Computed values

r2SCAN ΔSCF on r2SCAN+rVV10 geometries predicts that a surface O atom (bonded to Ga, and to Cl of the adsorbate; 0.3 Å above the adsorbate-free surface's top heavy atom) beside reacted Cl2 (split into Cl (on O) and Cl (on Ga)) on clean β-Ga2O3(010) slab (surface coverage 0.73 nm⁻²) (remark: its lab check passed, but had no case like this; the surface is metastable, as it has a lower form; other products may be lower; less sure, as electrons probably drifted into a level that the hole pulls down) has a binding energy Eb of the oxygen 1s level with respect to the vacuum level of the surface without adsorbates (calibrated to one measured line) of 538.85 eV, an O 1s binding energy shift relative to the substrate peak of 2.50 eV and an O 1s core-level shift from the substrate line (final-state part only) of -0.05 eV.
HSE06 ΔSCF on r2SCAN geometries predicts that a Zn atom (with a share of the trapped electrons; neighbours O at 1.90, 1.97 and 2.20 Å; nearest metal Zn at 2.37 Å; 2.38 Å from the defect) at interstitial H (charge -1; as a hydroxyl; nearest metals Zn at 2.4 Å, Zn at 2.4 Å, Ga at 2.5 Å, Zn at 2.9 Å and Zn at 3.1 Å) in amorphous ternary oxide containing gallium and zinc in a mole ratio of 1 to 2 (remark: not checked against measurements; a learned potential made the glass; metals trap two of the electrons, and in HSE06 such forms are almost never as stable as charge +1; includes a lasting rearrangement of the glass; without the cell's charged background, about 0.2 eV higher per unit of positive charge) has a ΔBE(Zn 2p) relative to the Zn mean in the defect-free film of -0.20 eV.